Calculated properties

compound & space group & system & functional & remark & isotropic hf interaction constant a of ⁶⁹Ga [MHz] & dipolar hyperfine coupling T(⁶⁹Ga) (A∥ = A_iso + 2T) [MHz] \\
\hline
beta-Ga2O3 & C2/m & Be on Ga's site next to Ge on Ga's site, charge +1, spin 1/2, on the Ga site with 4 O at a mean 1.84 Å and the Ga site with 4 O at a mean 1.84 Å, about C1 symmetry, nucleus: Ga with 4 O at 1.84 to 1.87 Å, 3.35 Å from the atom with the most spin & HSE06 & the isotropic part lacks core polarization & -3.88 & 0.40 \\
wurtzite GaN & P63mc & As on N's site next to Ca on Ga's site, charge +2, spin 1/2, about C1 symmetry, nucleus: Ga with 3 N at 1.91 to 1.93 Å and 1 As at 2.36 Å, 2.36 Å from the atom with the most spin & HSE06 & the isotropic part lacks core polarization & -10.9 & 11.8 \\
zinc-blende GaAs & F-43m & Ga on As's site next to Ga on As's site, charge +1, spin 1/2, about Cs symmetry, nucleus: Ga with 3 As at 2.45 to 2.54 Å and 1 Ga at 2.56 Å, 5.14 Å from the atom with the most spin & DD-PBE0 on HSE06 geometries & the ground state is unsure; the isotropic part lacks core polarization & -21.3 & -1.76 \\
GaP & - & Ga_P, charge 0, spin 1, about C3v symmetry, nucleus: Ga with 4 P at 2.35 to 2.36 Å, 6.05 Å from the atom with the most spin, mean of 3 alike & DD-PBE0 on HSE06 geometries & the ground state is unsure; the isotropic part lacks core polarization & 11.7 & 1.81 \\